TaNbCS (Imm2) by GGA-PBEsol => lattice constant a 3.041 Å, lattice constant b 3.148 Å, lattice constant c 10.99 Å, density 10.03 g/cm³, mean distance to the nearest neighbour 2.319 Å, shortest distance between two atoms 2.247 Å
Li₇TaO₆ (R3) by LDA => lattice constant a 5.435 Å, lattice constant c 14.39 Å
Ga₅AlN₆ (R3), C on the N site (site 2 of 4), 1 out of 24 by r²SCAN => lattice constant a 5.500 Å, lattice constant c 15.55 Å, mean distance from the doped site to its 4 nearest neighbours 1.961 Å, change in volume per atom 0.491 %
CoSi2 (P-3m1) by GGA-PBE => lattice constant a 2.818 Å, lattice constant c 5.391 Å, density 5.155 g/cm³, mean distance to the nearest neighbour 2.340 Å, shortest distance between two atoms 2.340 Å; vs lab value: CoSi2 (cubic, Fm-3m): density 4.94 g/cm³ (theoretical density)
ordered Hf₀.₇₅Ti₀.₂₅C (Cmmm), Nb on the Hf site (site 2 of 2), 16.7% Nb doping by GGA-PBE => lattice constant a 6.452 Å, lattice constant b 9.121 Å, lattice constant c 3.232 Å, mean distance from the doped site to its 6 nearest neighbours 2.285 Å, change in volume per atom -1.560 %
SnPbGe₂ (Pmn2₁) by GGA-PBEsol => lattice constant a 4.384 Å, lattice constant b 8.791 Å, lattice constant c 6.212 Å, density 6.536 g/cm³, mean distance to the nearest neighbour 2.668 Å, shortest distance between two atoms 2.649 Å
ordered AlP₀.₅Sb₀.₃₇₅As₀.₁₂₅ (R3m) by GGA-PBEsol => lattice constant a 8.131 Å, lattice constant c 20.00 Å
YSc₅N₆ (P-3m1) by GGA-PBE => lattice constant a 3.243 Å, lattice constant c 15.88 Å
Ba2H3NO6 (P-62m), K substituting for Ba, 1 in 4 by r²SCAN => lattice constant a 6.904 Å, lattice constant c 3.801 Å, mean distance from the doped site to its 15 nearest neighbours 2.934 Å, change in volume per atom -0.807 %
GaAl₂P₃ (Cc) by GGA-PBE => lattice constant a 6.744 Å, lattice constant b 11.68 Å, lattice constant c 6.744 Å, density 2.873 g/cm³, mean distance to the nearest neighbour 2.383 Å, β of the conventional cell 109.5 °
TiMoS₂Te₂ (P-6m2) by rev-vdW-DF2 => lattice constant a 3.308 Å, lattice constant c 13.60 Å
Cu3N (Pm-3m), P substituting for N, 1 in 8 by GGA-PBEsol => lattice constant a 3.802 Å, mean distance from the doped site to its 6 nearest neighbours 2.209 Å, change in volume per atom 1.531 %
SnSi3 (C2/m), As substituting for Sn, 1 in 8 by GGA-PBE => lattice constant a 15.11 Å, lattice constant b 3.975 Å, lattice constant c 7.048 Å, mean distance from the doped site to its 4 nearest neighbours 2.545 Å, change in volume per atom -1.291 %
SbTe₂ (P-3m1), Pb on the Sb site, 1 out of 9 by GGA-PBEsol => lattice constant a 4.365 Å, lattice constant c 5.611 Å, mean distance from the doped site to its 6 nearest neighbours 3.154 Å, change in volume per atom 0.622 %
MgZn2S3 (P3m1) by GGA-PBEsol => lattice constant a 3.849 Å, lattice constant c 18.97 Å
white tin (tin), Al at a substitutional site, 6.25% Al doping by GGA-PBE => lattice constant a 5.889 Å, lattice constant c 3.206 Å, mean distance from the doped site to its 6 nearest neighbours 2.967 Å, change in volume per atom -2.138 %
WMoO4, Cr substituting for Mo in a sheet, 1 in 6 by GGA-PBEsol (remark: doubtful) => lattice constant a 2.790 Å, lattice constant b 4.829 Å, height between the outermost atoms 2.447 Å, mean distance from the doped site to its 6 nearest neighbours 1.961 Å, change in area per atom -0.983 %
CdCl2, S substituting for Cl in a sheet, 1 in 24 by r²SCAN => lattice constant a 3.865 Å, height between the outermost atoms 2.903 Å, mean distance from the doped site to its 3 nearest neighbours 2.591 Å, change in area per atom 0.773 %
ordered Si₀.₅Ge₀.₅ (Amm2) by GGA-PBE => lattice constant a 3.963 Å, lattice constant b 7.924 Å, lattice constant c 11.20 Å, density 3.806 g/cm³, mean distance to the nearest neighbour 2.413 Å, shortest distance between two atoms other than H 2.396 Å
ordered Cd₀.₅Zn₀.₅Te (P-4m2) by LDA => lattice constant a 4.382 Å, lattice constant c 6.248 Å
ordered GaTe₀.₇₅S₀.₂₅ (P3m1), Ge on the Ga site (site 1 of 4), doped at 1 in 16, biaxially strained by -2% in the (0001) plane by PBE+D3(BJ) => lattice constant a 3.895 Å, lattice constant c 16.49 Å, mean distance from the doped site to its 4 nearest neighbours 2.617 Å, change in volume per atom -0.639 %
CuCrGe₂O₆ (R3), Ti on the Cr site, 1 out of 4 by GGA-PBE => lattice constant a 5.032 Å, lattice constant c 14.07 Å, mean distance from the doped site to its 6 nearest neighbours 2.051 Å, change in volume per atom 1.172 %
MoSeTe (P-6m2) by rev-vdW-DF2 => lattice constant a 3.415 Å, lattice constant c 13.54 Å
TaPtSi₂ (Pmn2₁) by GGA-PBEsol => lattice constant a 3.497 Å, lattice constant b 5.619 Å, lattice constant c 6.337 Å, density 11.53 g/cm³, mean distance to the nearest neighbour 2.534 Å, shortest distance between two atoms 2.502 Å